Calculated properties

When an O dopant on a N site (ON) in NZr$_{2}$ (space group I4$_{1}$/amd) (1 in 10) is calculated with PBEsol, the density of states within about 0.4 eV of the Fermi level is 0.455 states/eV per atom.
When a neutral Cr antisite on the Si site (CrSi) in Cr$_{5}$MnSi$_{2}$ (space group P$\bar{4}$m2) (32-atom cell) is calculated with WC, the density of states within about 0.4 eV of the Fermi level is 0.836 states/eV per atom.
We ran r2SCAN on FeO$_{6}$Sc$_{2}$V (space group P2$_{1}$/c) and found that its density of states within about 0.4 eV of the Fermi level is 0.459 states/eV per atom, its spin polarisation near the Fermi level is -8.64 %, its largest spin moment on one atom is 3.941 μB and its energy of mixing from ScVO3 and ScFeO3 in the Pnma structure is 1.853 meV/atom.
When Ge$_{2}$Pt$_{3}$ (space group Cmcm) is calculated with LDA, the density of states within about 0.4 eV of the Fermi level is 0.389 states/eV per atom.
When Sn substituting for Al in CoNiCuAl (space group F-43m) (1 in 8) is calculated with TM, the density of states within about 0.4 eV of the Fermi level is 0.827 states/eV per atom.
When a neutral Ta vacancy (VTa) (14-fold site) in Cu$_{2}$Ta$_{3}$ (space group I4/mmm) (25-atom cell) is calculated with LDA, the density of states within about 0.4 eV of the Fermi level is 0.613 states/eV per atom.
When molybdenum triboride (space group R$\bar{3}$m) is calculated with HISS, the density of states within about 0.4 eV of the Fermi level is 0.078 states/eV per atom.
We ran r²SCAN+rVV10 on a Cu dopant on a Ni site (CuNi) in FeNi$_{4}$Zr (space group F$\bar{4}$3m) (1 in 16) and found that its density of states within about 0.4 eV of the Fermi level is 0.825 states/eV per atom, its spin polarisation near the Fermi level is -52.31 %, its net spin moment of the cell is 15.85 μB and its largest spin moment on one atom is 3.163 μB.